Calculated properties

PdGa2F6 (Fm-3m) by r²SCAN → V/N 15 Å^3/atom
ordered Ge0.75Si0.25 (Pmma) by SOGGA11 → V/N 22 Å^3/atom